First-principles data

formula, symmetry, method, result
Co3Cu3Te2O16, P1, r²SCAN+U, average Cu Bader charge 1.47 e; average Co Bader charge 1.56 e; average Te Bader charge 3.36 e; average O Bader charge -0.99 e
Y2Sr3Ge3O12 garnet, -, DFT (r2SCAN), average Sr Bader charge 1.63 e; average Y Bader charge 2.26 e; average Ge Bader charge 2.43 e; average O Bader charge -1.39 e
Ag5BaSe4, Immm, r²SCAN+rVV10, average Ag Bader charge 0.30 e; average Ba Bader charge 1.36 e; average Se Bader charge -0.72 e
ScPd2Si2, Cmc21, DFT (r2SCAN), average Sc Bader charge 1.63 e; average Pd Bader charge -0.88 e; average Si Bader charge 0.07 e